Calculated properties

Pb2SnZnTe4 (space group Pm)
functional: GGA-PBEsol
enthalpy of formation: -0.2 eV atom⁻¹